DFT results

At the SevenNet-0 (machine-learned potential) level, trigonal NaAgPtH6 in P312 shows a volume per atom of 10.9 Å3/atom.
At the PBEsol level, monoclinic MgCd2PClI2 in Pm shows a volume per atom of 32.5 Å3/atom.